Computed values

* Ni [No. 225], O trapped at a vacancy, ferromagnetic phase, 4 Ni in the first coordination shell of O: RPBE closest O-Ni contact 1.97 angstrom, d(O–V_Ni) with the vacancy at the nearest ideal Ni site 0.95 angstrom